Computed values

crystal	symmetry	case	theory	remark	isotropic ¹⁷O HFCC [MHz]	¹⁷O anisotropic hfi parameter (A∥ − a)/2 [MHz]
monoclinic hafnia	P21/c	In–Zr complex (In_Hf–Zr_Hf), charge 0, spin 1/2, about C1 symmetry, nucleus: O with 3 Hf at 2.09 to 2.15 Å and 1 O at 2.33 Å, 2.33 Å from the atom with the most spin	r²SCAN on HSE06 geometries	in a test radical the isotropic part was over 25% off the all-electron value	-58.1	-49.6